At the r²SCAN level, V<sub>3</sub>Mn<sub>2</sub>Al<sub>3</sub> (Immm, no. 71) shows a field gradient Vzz (Mn) of 0.93 ×10²¹ V/m², a field gradient's asymmetry (Mn) of 0.63, a quadrupole coupling size (Mn) of 7.43 MHz and a highest NQR line (Mn) of 2.09 MHz.